Computed values

| crystal | system | functional | remark | result |
|---|---|---|---|---|
| amorphous organosilica (SiCOH) with a quarter of its siloxane linkages replaced by Si-CH$_{2}$-Si (represented by Si$_{32}$C$_{16}$O$_{48}$H$_{32}$) | reaction Si-C + CH3OH → Si-OCH3 + H-C of one molecule with one Si-C bond, at one 1.86 Å bond picked for a low transition state, with the attacked Si bonded to 3 O and 1 C, and the leaving C to 2 H and 2 Si at angles of 110°, 110° and 112° to the bond, in the product | r2SCAN+rVV10 | the glass is a bond-switching model | distance from the attacked Si to the leaving C 3.50 Å; distance from the attacked Si to the molecule's O 1.61 Å; distance from the molecule's O to the transferred H 2.25 Å; distance from the leaving C to the transferred H 1.08 Å |
| organosilicate glass (SiCOH) with one methyl group to each Si (modelled as Si22C22O33H66) | reaction Si-CH3 + HBr → Si-Br + CH4 of one molecule with one Si-CH3 bond, at one 1.84 Å bond picked as typical, with the attacked Si bonded to 3 O and 1 C, and the leaving C to 3 H and 1 Si at angles of 109°, 112° and 112° to the bond, with the molecule beside it, before it reacts | r2SCAN+rVV10 | the glass is a bond-switching model | distance from the attacked Si to the leaving C 1.84 Å; distance from the attacked Si to the molecule's Br 5.99 Å; distance from the molecule's Br to the transferred H 1.46 Å; distance from the leaving C to the transferred H 5.32 Å |